Calculated properties

TlIn2RbSe4 (space group P-6m2), (10-10) biaxial strain, ε∥ = +2%, ε⊥ = 0 by r2SCAN → static εr 21.0
Ba4SeTe3 (space group Cmmm), (001)-plane biaxial strain: +0.8% by r2SCAN → static εr 12.5